DFT results

With PET-MAD-S 1.6 (machine-learned potential), we obtain for wurtzite beryllium sulphide a shear modulus (Hill average) of 64.28 GPa, a Young's modulus (Hill average) of 157.6 GPa, an elastic constant C11 of 190.1 GPa, an elastic constant C12 of 58.54 GPa, an elastic constant C13 of 37.00 GPa and an elastic constant C33 of 217.5 GPa.